Computed values

With r2SCAN, we obtain for HoNi₃Be₂ [#191] a bulk modulus K of 149 GPa.